{"compound": "gas-phase formation of Nb(SiH₃)I₄ and SiH₃I from NbI₅ and Si₂H₆ by silylation", "method": "PBE0-D3(BJ) on a saddle from the learned potential OrbMol-v2", "remark": "not checked against measurements; DFT didn't confirm this saddle", "transition-state electronic energy relative to the separated reactants (singlet path) [kJ/mol]": 88.4}
{"compound": "α-quartz SiO₂", "space_group": "No. 154", "system": "Au in an interstitial position", "method": "DD-RSH-CAM", "distance from the Au atom to its nearest neighbour, O (charge +3) [Å]": 1.91, "distance from the Au atom to its nearest neighbour, O (charge +2) [Å]": 2.03, "distance from the Au atom to its nearest neighbour, O (charge +1) [Å]": 2.12, "distance from the Au atom to its nearest neighbour, Si (charge -1) [Å]": 2.31}
{"compound": "a Si vacancy with added 2 H near the interface of SiO2 on the polar faces of 4H-SiC", "system": "3.2 Å into the 4H-SiC from interface 1, the Si face, (0001), of 4H-SiC against SiO2", "method": "DFT-HSE06", "remark": "one site in one model; not checked against measurements", "binding energy (positive if bound) relative to 2 separate atoms of interstitial H 7.0 Å into the 4H-SiC (Fermi level at the CBM of 4H-SiC) [eV]": 5.66}
{"compound": "cubic SrTiO₃", "system": "Cu atom occupying a Ti lattice site", "method": "DD-RSH-CAM", "remark": "this method missed its lab check on levels", "zero phonon line (electron capture at charge -1) [eV]": 2.98, "relaxation energy (electron capture at charge -1) [eV]": 1.30, "mean phonon energy (electron capture at charge -1) [meV]": 91, "lower bound on the Huang Rhys factor (electron capture at charge -1)": 14.4, "classical barrier to nonradiative capture (electron capture at charge -1) [eV]": 0.54, "emission peak if radiative (electron capture at charge -1) [eV]": 1.68}